When VNbO4 (vanadium niobium oxide) (I-4m2) (ferromagnetic (001) sheets with alternating magnetization) is calculated with PBEsol, the lattice constant a is 3.858 Å, the lattice constant c is 9.632 Å, the density is 4.816 g/cm³ and the mean distance to the nearest neighbour is 1.969 Å.
When Hf4ZrCN4 (R3m) is calculated with LDA (remark: doubtful: it includes the strain energy of another functional's geometry), the formation energy is -1.96 eV per atom.
We ran PBE+D3(BJ) on Cu2WS2Se2 (Fmm2) and found that its volume is 21.6 Å³ per atom.
We ran LDA on ZrTiMo2Si4 (Pmm2) (+1% uniaxial strain along [001]) and found that its density of states within about 0.2 eV of the Fermi level is 0.630 states/eV per atom.
We ran r²SCAN on MgZnO2 (R-3m) (+1.5% uniaxial strain along [11-20]) and found that its energy relative to the unstrained cell is 1.693 meV/atom and its uniaxial stress, positive in tension is 3.751 GPa.
When Co2Pt2GaGe (cobalt platinum gallium germanide) (P-6m2) is calculated with MACE-MPA-0 (machine-learned potential), the volume is 13.9 Å³ per atom.
When Co3Pt2Ni2 intermetallic (I4/mmm) is calculated with r²SCAN, the volume is 12.2 Å³ per atom.
When Mg2V2CrO8 (magnesium vanadium chromium oxide) (Cmce) is calculated with PBE+U, the formation energy is -2.59 eV per atom.
We ran PET-OMat-S (machine-learned potential) on Pd3Ni4Ge4Si (I4mm) and found that its lowest optical phonon at the zone centre (negative if imaginary) is 59.10 cm⁻¹.
When YSc2AlN4 (yttrium scandium aluminum nitride) (I4/mmm) (+1% [100] uniaxial strain) is calculated with PBEsol, the lattice constant c is 8.759 Å, the density is 4.722 g/cm³, the mean distance to the nearest neighbour is 2.136 Å, the shortest distance from Sc to its first shell of neighbours is 2.187 Å, the longest distance from Sc to its first shell of neighbours is 2.313 Å and the mean transverse strain is -0.199 %.
We ran PBE on Hf2CrN3 (hafnium chromium nitride) (C2/m) (atomic ordering with Immm symmetry) and found that its density of states within about 0.4 eV of the Fermi level is 0.321 states/eV per atom, its spin polarisation near the Fermi level is -16.11 % and its largest spin moment on one atom is 2.247 μB.
When Na2CaFeF7 (sodium calcium iron fluoride) (Ima2) is calculated with r²SCAN, the magnetic moment is 0.46 μB per atom.
Experiment gives GeBi4Te7 (P-3m1) at ambient pressure a band gap of 0.21 eV (electrical resistivity). We ran vdW-DF2 on GeBi4Te7 (P-3m1) (at 4 GPa) and found that its calculated band gap is 0.44 eV.
We ran optB86b-vdW on CdMnPI (Cm) and found that its density of states within about 0.4 eV of the Fermi level is 0.417 states/eV per atom and its largest spin moment on one atom is 3.217 μB.
We ran PBE on TaNb2N3 (tantalum niobium nitride) (Amm2) and found that its lattice constant a is 5.586 Å, its lattice constant b is 2.977 Å, its lattice constant c is 15.48 Å, its density is 10.54 g/cm³, its mean distance to the nearest neighbour is 2.209 Å and its shortest distance from N to its first shell of neighbours is 2.202 Å.
When CuNi3Al4 intermetallic (P4/mmm) is calculated with SevenNet-0 (machine-learned potential) (remark: without LO-TO splitting), the highest zone-center phonon is 328 cm⁻¹.
We ran PBEsol+SOC on Hf3Zr2TiN6 (C2/m) and found that its calculated band gap is 0.00 eV.
We ran LDA on a 2D form of MoS2 (molybdenum sulfide) (uniaxial strain εyy = -0.8%, y in-plane and ⊥ shortest lattice vector) and found that its lowest optical phonon at the zone centre (negative if imaginary) is 288.6 cm⁻¹.
When ScTaPd6 intermetallic (P4/mmm) (+4.5% [001] uniaxial strain) is calculated with PBEsol, the volume is 15.4 Å³ per atom.
When Mo4Re intermetallic (C2/m) (-0.5% equibiaxial strain in (001)) is calculated with LAK, the calculated band gap is 0.00 eV.
When MoSbBr (P-6m2) is calculated with LDA (remark: doubtful: it includes the strain energy of another functional's geometry), the formation energy is -0.04 eV per atom.
When GaAlCO (P3m1) (+2.4% [0001] uniaxial strain) is calculated with PBEsol, the mean transverse strain is -0.479 %.
When cubic SnTiO3 (Pm-3m) is calculated with r²SCAN (remark: doubtful), the electron effective mass is 0.69 electron masses.
We ran PET-OMAD-S (machine-learned potential) on GeSb (Pm-3m) and found that its formation energy is 0.27 eV per atom.